First-principles data

With r²SCAN, we obtain for KScSeS in R3m (at 300 K) a 3rd-order/2nd-order force ratio in percent for thermal displacements with classical statistics of 19, a percent 4-phonon contribution to τ⁻¹ of heat-carrying phonons of 8 and a wave-like tunneling share of κL in percent of 2.
With HSE06+SOC, we obtain for CB electrons in Ga2Zn2O5 in R3m a thermoelectric power at 600 K and a carrier density of 1e+18 cm⁻³ of -411 uV/K, a thermoelectric power at 600 K and a carrier density of 1e+19 cm⁻³ of -220 uV/K and a thermoelectric power at 600 K and a carrier density of 1e+20 cm⁻³ of -74 uV/K.